DFT results

Calculations on AuLiTe4 in P2/c, No. 13 with PBE+D3 yield a ΔE_f of -0.24 eV atom⁻¹.

With PBEsol, we obtain for Au2AgSn in Amm2, No. 38 (uniaxial strain ε = +3% along [001]) a longest Au bond length in the first coordination shell of 3.177 Å and a mean transverse strain ε_trans of -1.222 %.

Calculations on Hf2TiO6 in Immm, No. 71 with HSE06 yield a calculated lowest direct bandgap of 3.247 eV.

Calculations on CdHgNi4O8 in F-43m, No. 216 with CHGNet 0.3.0 (machine-learned potential) yield an elastic stiffness coefficient c11 of 83.10 GPa, an elastic stiffness coefficient c12 of 127.8 GPa and an elastic stiffness coefficient c44 of 36.37 GPa.